Computed values

[DFT-LDA] Pt5SnSb (P4/mmm), under an applied pressure of 3 GPa: average DOS within approximately ±0.2 eV of the Fermi level = 0.437 states/eV per atom
[HSE06 hybrid DFT] Ir2NiCu2Al5 (Cm), +3% biaxial strain in the (010) plane, other dimensions held: calculated energy band gap = 0.00 eV